First-principles data

With r²SCAN+rVV10, we obtain for the band of the O-H stretch of hydrogen-bonded OH bonded to Si (the lower in wavenumber of 2 such; one mode per cell) on amorphous SiO2 with 4.1 OH per nm² (1.5 nm² cell) (remark: one small patch, and a learned potential made the glass) an average length of the stretching bonds of 0.978 angstrom, a Cartesian force constant of the bonded pair projected onto the bond axis of 41.0 eV/Å² and a H···O hydrogen-bond length of 1.68 angstrom.

Calculations on the band of the Si-H stretch of SiH bonded to three Si (2 modes per cell) at the reacting site before the step Si-H* + SiMe3Cl → Si-SiMe3* + HCl on H-passivated Si(100)-2×1 surface made up of H–Si–Si–H dimers (1.2 nm² cell) with r²SCAN+rVV10 yield an average length of the stretching bonds of 1.493 angstrom and a Cartesian force constant of the bonded pair projected onto the bond axis of 16.1 eV/Å².